Computed values

## Sr2BaAl (P4mm)
HISS results
Debye temperature derived from elastic moduli: 177.8 K

## Cd2 Hg1 Pb1 S1 Te3 (Pm)
PBEsol results
Debye temperature derived from elastic moduli: 97.26 K